Calculated properties

According to PBEsol, tricalcium diarsenide (Ca3As2) (P-3m1, #164) has a min. optical phonon freq. at Γ (imag. as negative) of 105.5 1/cm.